DFT results

[r²SCAN] Ge3SeTe2 (C2/m, no. 12): lattice constant a = 7.173 Å, lattice constant b = 12.43 Å, lattice constant c = 7.162 Å, density = 6.091 g/cm³, mean distance to the nearest neighbour = 2.884 Å, β of the conventional cell = 109.5 °
[PBE] NbV4MoC6 (P-6m2): net moment = 0.17 μB per atom
[PBE] FeCo2Ni (P4/mmm, no. 123): volume = 11.1 Å³ per atom
[rigid-ion Morse (force field)] Sc2ZnSnO6 (P-6m2, no. 187), at 8 GPa: volume = 11.8 Å³ per atom